formula & symmetry & system & method & remark & result \\
\hline
the aqueous cleavage of the Si-H bond of Si(AsH2)(SiH3)(OH)-H (a cluster model of silicon with arsenic) by water & - & 3 further explicit waters, in pure water, associative path & LC-ωPBE-D3(BJ)/SMD//B3LYP-D4 & this method missed its lab check & Gibbs energy of the reactant complex relative to the separated reactants (25 °C) 13.9 kJ/mol; Gibbs energy of the first transition state relative to the separated reactants (Si-O forms and 2 H transfers, 25 °C) 96.7 kJ/mol; Gibbs energy of the intermediate relative to the separated reactants (adduct, 25 °C) 95.1 kJ/mol; Gibbs energy of the second transition state relative to the separated reactants (Si-H breaks and H transfer, 25 °C) 99.0 kJ/mol; Gibbs energy of the product complex relative to the separated reactants (25 °C) -66.0 kJ/mol \\
bare Ru(0001) & - & TiCl4 adsorbed on a full inhibitor layer of acetic acid (bound by AcOH → C2H3O2* + ½ H2; 7.6 per nm²), 1.57 nm² cell, gas at 10 Pa & transition-state theory on optB88-vdW//r²SCAN+rVV10 & not checked against measurements; the adsorbed precursor is ionized, so this holds only at about one per cell; with estimated vibrations & log10 of the equilibrium fractional coverage by the intact molecule, ignoring reactions (250 °C) -5.5 \\
ligand-exchange equilibrium [TiO(H$_{2}$O)$_{5}$]²⁺ + C$_{5}$H$_{8}$O$_{2}$ ⇌ [Ti(C$_{5}$H$_{7}$O$_{2}$)(OH)(H$_{2}$O)$_{3}$]²⁺ + 2 H$_{2}$O in water & - & ligand, in any protonation state: acetylacetonate & PBE0-D3(BJ)/SMD//B3LYP-D4 with 12 explicit outer waters & not checked against measurements, and ωB97M-V/SMD's mean absolute error on binding constants is 1.8 log units & log10 of the equilibrium constant at 25 °C 6.9 \\
gas-phase reaction HiPr-amd → CH3CH(CH3)NHC(CH3)NCHCH3 + CH3 & - & HiPr-amd: N,N'-diisopropylacetamidine & a collision-limit estimate on PBE0-D3(BJ) with Lindemann falloff & not checked against measurements & log10 of an upper bound on the rate constant in s⁻¹ (300 °C, in 100 Pa of N2) -7.8 \\
polar orthorhombic (Pca21) Hf0.5Zr0.5O2 with Fe on 12.5% of the cation sites and compensating vacancies on 3.12% of the O sites & - & stress-free, one quasi-random Hf14Zr14Fe4O62 cell & HSE06 hybrid DFT & not checked against measurements & mean optical permittivity 4.58 \\
OH_ads → H_ads + O_ads on the (321) surface of molybdenum & - & - & optB88-vdW//rev-vdW-DF2 & the same calculation in rev-vdW-DF2 missed its lab check & activation barrier from the adsorbed reactant 0.89 eV \\
fluorinated (-111) facet of m-HfO$_{2}$ carrying 18.3 F per square nanometre & - & reaction Hf* + F* + HI(g) → HfI* + HF(g) at a top Hf atom (originally bonded to already come out onto the surface, 6.3 Å from its site, and has 6 F), reconstructed surface, 1.31 nm² cell & rev-vdW-DF2//r²SCAN+rVV10 & not checked against measurements; the surface has many rebuilt forms, and lower ones may exist; the surface is metastable, as it has a lower form & reaction energy of the ligand's uptake 0.47 eV \\
B-niobia & - & Mo replacing Nb & DD-RSH-CAM & less sure for a partly filled d or f shell & transition level above valence band (+1/0) 3.29 eV; transition level below conduction band (+1/0) 1.67 eV; transition level above valence band (-2/-3) 4.61 eV; transition level below conduction band (-2/-3) 0.35 eV \\
fcc Cu(110) after random deposition of 8.3 O atoms per nm² and a subsequent anneal & - & mean value from 2 model surfaces, 108 Å² per periodic surface cell & r2SCAN meta-GGA & not checked against measurements & fraction of reflected electrons that keep their in-plane wavevector 0.53; fraction of electrons reflected into another band 0.00 \\
non-crystalline Al$_{2}$O$_{3}$ on the (-201) plane of beta-phase Ga$_{2}$O$_{3}$ & - & O atom (bonded to 2 Al at 1.94 to 2.06 Å and 2 Ga at 1.94 to 2.02 Å; 0.7 Å into the amorphous Al2O3 from the interface) in a stack & PBEsol ΔSCF on HSE06 geometries & atoms' shifts narrowly missed their lab check; one small model of the interface; the glass has partly ordered; includes this model's interface dipole & core-level O 1s binding-energy shift (relative to the mean line inside the β-Ga2O3) 0.09 eV; initial-state part of the O 1s shift (relative to the mean line inside the β-Ga2O3) -0.20 eV; final-state (screening) part of the O 1s shift (relative to the mean line inside the β-Ga2O3) 0.29 eV \\
non-crystalline In-Zn oxide of metal composition In:Zn = 5:1 & - & O atom (bonded to 3 In and 1 Zn; 3.11 Å from the defect) at an O vacancy (charge +2; the missing O was bonded to 4 In; nearest metals In at 2.1 Å, In at 2.2 Å, In at 2.4 Å, In at 2.8 Å and In at 3.6 Å) & LAK on r²SCAN geometries & such values missed their lab check; a learned potential made the glass & quadrupole coupling C_Q of ¹⁷O 4.26 MHz \\
electron-impact dissociative attachment of H$_{2}$S gas forming SH and H⁻ & - & - & B2GP-PLYP-D3(BJ)//ωB97X-D3(BJ) & not checked against measurements & thermochemical threshold energy at 0 K 3.22 eV \\
fluorite calcium difluoride & - & interstitial Ni atom & r2SCAN meta-GGA & - & distance from the Ni atom to its nearest neighbour, F (charge +3) 2.07 Å; distance from the Ni atom to its nearest neighbour, F (charge +2) 2.07 Å; distance from the Ni atom to its nearest neighbour, F (charge +1) 2.09 Å; distance from the Ni atom to its nearest neighbour, F (charge 0) 1.80 Å; distance from the Ni atom to its nearest neighbour, Ca (charge -2) 2.29 Å \\
amorphous SiO$_{2}$ with a surface OH density of 4.1 nm⁻² & - & N atom (bonded to 2 C and Hf, and to Si of the surface) of intact adsorbed Hf(NEtMe)4, θ = 0.69 nm⁻² & r²SCAN on r²SCAN+rVV10 geometries & one small patch, and a learned potential made the glass; the surface is metastable, as it has a lower form; at best metastable, as a reacted form is lower & Bader charge of N (ground state) -1.44 e; Bader charge of N (with the core hole, counting its charge) -1.29 e; adsorbate's gain of Bader electrons with the core hole (which overstates the charge transfer) 0.15 \\
amorphous InGaZnO4 & - & Zn atom (bonded to 4 O; 2.98 Å from the defect) at an O vacancy (charge +2; the missing O was bonded to 2 In and 2 Ga; nearest metals Ga at 2.2 Å, In at 2.3 Å, Ga at 2.3 Å, In at 2.7 Å and Zn at 3.0 Å) & HSE06 on r²SCAN geometries & such values missed their lab check; a learned potential made the glass; includes a lasting rearrangement of the glass & quadrupole coupling C_Q of ⁶⁷Zn 35.0 MHz \\
Mg & I4/mmm & r2SCAN structure & HSE06 + Boltzmann transport with a constant mean free path & the same calculation in r2SCAN missed its lab check; in the main functional it relaxed into a higher symmetry; the lattice has imaginary phonons at 295 K in one or more functionals & ordinary weak-field Hall coefficient at 295 K (negative if electron-like) (field along a) -0.337 ×10⁻¹⁰ m³/C; ordinary weak-field Hall coefficient at 295 K (negative if electron-like) (field along c) -0.340 ×10⁻¹⁰ m³/C; ordinary weak-field Hall coefficient at 295 K (negative if electron-like) (averaged over directions) -0.338 ×10⁻¹⁰ m³/C \\
pair of neutral Ne and Bi atoms in vacuum & - & minimum-energy electronic state among those found & scalar-relativistic r²SCAN & - & highest occupied orbital energy (0.25 Å apart) -2.64 eV; highest occupied orbital energy (0.3 Å apart) -3.47 eV; highest occupied orbital energy (0.35 Å apart) -5.01 eV; highest occupied orbital energy (0.4 Å apart) -5.40 eV; highest occupied orbital energy (0.45 Å apart) -5.90 eV; highest occupied orbital energy (0.5 Å apart) -5.36 eV \\
substrate-free film with 6 layers of cations cut parallel to (100) from a theta-phase Al$_{2}$O$_{3}$ crystal (C2/m) & - & 2×1 slab with HF adsorbed on both sides, 3 per 33 Å² on each, indexed to a 11.8 × 2.9 × 5.6 Å cell & r²SCAN+rVV10 & the same calculation in HSE06 missed its lab check; some molecules are loosely bound and turn easily; sensitive to the arrangement of H; the k-mesh can miss a band edge & ionisation energy (from the bulk band edge, mean of both faces) 8.05 eV \\
YZn$_{5}$ & P6/mmm, #191 & after r2SCAN structural relaxation & r²SCAN + Boltzmann transport with a constant relaxation time & this method missed its lab check on Hall coefficients for a constant mean free path & ordinary weak-field Hall coefficient at 295 K (negative if electron-like) (field along a) 2.21 ×10⁻¹⁰ m³/C; ordinary weak-field Hall coefficient at 295 K (negative if electron-like) (field along c) 3.52 ×10⁻¹⁰ m³/C; ordinary weak-field Hall coefficient at 295 K (negative if electron-like) (averaged over directions) 2.65 ×10⁻¹⁰ m³/C \\
clean rutile TiO$_{2}$(110) surface & - & reaction Ti* + MoF6(g) → [1 Mo in Ti's place, with 2 F adsorbed]* + TiF4(g) at a top Ti atom (originally bonded to 5 O), 1.15 nm² slab cell & ωB97M-V//r²SCAN+rVV10 & not checked against measurements; sensitive to the slab's thickness & reaction energy of the conversion -2.73 eV \\
T-phase (P42/nmc) ZrO$_{2}$ (110) film with 6 layers of metal ions and vacuum on both sides & - & hkl in the 3.6 × 3.6 × 5.2 Å cell setting, 1 NH$_{3}$/26 Å² adsorbed on each face & one-shot HSE06 on r²SCAN+rVV10 orbitals and geometries & not checked against measurements; it may have no barrier to the lower form; sensitive to the arrangement of H; only metastable & change in ionisation energy from the bare film (from the bulk band edge, mean of both faces) -1.40 eV \\
2H-aluminium nitride & - & Be replacing Al, -1 charge state, 1 × 10²⁰ defects per cm³, excluding phonon scattering by free carriers & HSE06 (partly with r²SCAN force constants) + T-matrix and Boltzmann transport & the same calculation in r2SCAN missed its lab check on dopants that give free carriers; the defect's scattering is probably a little low & mean phonon-defect scattering rate (2 THz) 0.089 ns⁻¹; mean phonon-defect scattering rate (3 THz) 0.49 ns⁻¹; mean phonon-defect scattering rate (4 THz) 1.6 ns⁻¹; mean phonon-defect scattering rate (6 THz) 8.6 ns⁻¹; mean phonon-defect scattering rate (8 THz) 50 ns⁻¹; mean phonon-defect scattering rate (12 THz) 100 ns⁻¹ \\
bixbyite dysprosium(III) oxide & - & interstitial N atom, dopant-favourable growth limit, μ_N − μ_N(elemental) = -1.03 eV & r²SCAN with HSE06 band edges & a lower state may be missing; the guest's 4f shell is frozen; not checked against measurements & formation energy with Fermi level at valence band top (charge +3) 0.46 eV; formation energy with Fermi level at valence band top (charge +2) 1.20 eV; formation energy with Fermi level at valence band top (charge +1) 3.13 eV; formation energy with Fermi level at valence band top (charge 0) 4.94 eV; formation energy with Fermi level at valence band top (charge -1) 7.86 eV; formation energy with Fermi level at valence band top (charge -2) 11.42 eV \\
β-carborundum & - & W replacing Si & DD-RSH-CAM & - & highest stable charge 2 e; lowest stable charge 0.00 e \\
first intermediate in the aqueous cleavage of the B-O bond of B(OH)2-OB(OH)2 (a cluster model of B2O3) by water & - & 3 further explicit waters, in pure water, associative path; at this point: adduct & ωB97M-V/SMD//B3LYP-D4 & - & B-O Wiberg bond order (bond to the leaving group) 0.73; intrinsic atomic orbital charge on the central B 0.91 e; intrinsic atomic orbital charge on the leaving O -0.74 e \\
bare, unpassivated NiSi(010) (space group No. 62, Pnma setting, b shortest) & - & F atom (bonded to Si of the surface) of reacted WF6 (split into F5W (on Si) and F (on Si)), θ = 0.89 nm⁻² & r²SCAN ΔSCF on r²SCAN+rVV10 geometries & not checked against measurements; the thin slab distorts; the surface is metastable, as it has a lower form; other products may be lower & core-level F 1s binding-energy shift (relative to F bonded to W in gaseous WF6, after adding the adsorbate-free surface's work function) -3.69 eV; initial-state part of the F 1s shift (relative to F bonded to W in gaseous WF6, after adding the adsorbate-free surface's work function) -1.66 eV; final-state (screening) part of the F 1s shift (relative to F bonded to W in gaseous WF6, after adding the adsorbate-free surface's work function) -2.03 eV \\
Al(111) surface carrying 7.3 adsorbed chlorine atoms per nm², with no termination before adsorption & - & removal of one surface atom as AlCl(g), 0.83 nm² slab cell & r²SCAN+rVV10 & not checked against measurements; a rebuilt layer, which a real surface needn't reach; an upper bound & removal energy (at the easiest site found, with any ligands taken from the surface) 2.56 eV \\
gaseous Ru(iPrCp)2⁺ & - & doublet, cation of: bis(isopropylcyclopentadienyl)ruthenium & ωB97X-D3(BJ) & - & Hirshfeld charge on the Ru atom 0.49 e; Hirshfeld charge on each isopropylcyclopentadienyl ligand 0.25 e; Hirshfeld spin population on the Ru atom 0.92; Hirshfeld spin population on each isopropylcyclopentadienyl ligand 0.04 \\
gas-phase reaction Hf(MeCp)(NMe2)3 → Hf(MeCp)(NMe2)2 + NMe2 & - & - & r²SCAN-D4//PBE0-D3(BJ) & not checked against measurements & bond dissociation enthalpy at 298 K 348.8 kJ/mol \\
gas-phase protolysis Cu(Me-amd) + CH3OH → Cu(CH3O) + HMe-amd & - & HMe-amd: N,N'-dimethylacetamidine, Me-amd: N,N'-dimethylacetamidinate & PBE0-D3(BJ)//ωB97X-D3(BJ) & the same calculation in ωB97M-V missed its lab check on transition metals' reaction enthalpies & reaction enthalpy at 298 K 53.5 kJ/mol \\
RuSi & Pm-3m & cleavage on the (100) plane, cut between atomic planes 1.46 Å apart, with Ru outermost on one side and Si on the other & r2SCAN meta-GGA & r2SCAN probably overstates the clean faces' magnetism & rigid separation energy (at a rigid opening of 0.15 Å) 0.223 J/m²; rigid separation energy (at a rigid opening of 0.3 Å) 0.737 J/m²; rigid separation energy (at a rigid opening of 0.45 Å) 1.350 J/m²; rigid separation energy (at a rigid opening of 0.49 Å) 1.525 J/m²; rigid separation energy (at a rigid opening of 0.6 Å) 1.989 J/m²; rigid separation energy (at a rigid opening of 0.8 Å) 2.785 J/m² \\
B4-type AlN with 25% of its cation sites occupied by B, columnar dopant ordering along the c axis & - & relaxed lattice, Al$_{36}$B$_{12}$N$_{48}$ simulation cell & DFT (PBEsol) & the same calculation in r2SCAN+rVV10 missed its lab check & optical permittivity perpendicular to c 4.74; optical permittivity along c 4.93 \\